crystal; space group; method; remark; result
KNa2BP2; C2/m; r2SCAN+rVV10; -; "dn_avg/dP 14.54 10⁻³ per GPa; maximum acousto-optical figure of merit n⁶p²/(ρv³) for longitudinal sound waves 17.5 10⁻¹⁵ s³/kg; highest value of the Brillouin figure n⁷p²/(ρv) 1619 10⁻⁹ m² s/kg"
K2Ti2O5 (potassium dititanate); C2/m; r²SCAN; without LO-TO splitting; highest-frequency Γ mode without LO–TO splitting 907 cm⁻¹